With r2SCAN, we obtain for GeLa (P6_3/mmc) (NiAs-type starting geometry) (remark: doubtful) a Fermi-surface average of vF of 3.281 10⁵ m/s.
Calculations on ZrPdHg2 (P4/mmm) with MS-PBEl (remark: doubtful) yield a Fermi-surface average of vF of 4.141 10⁵ m/s.